Calculated properties

When Mn2FeGa3 (P4/mmm) is calculated with MS-PBEl, the calculated bandgap energy is 0.00 eV.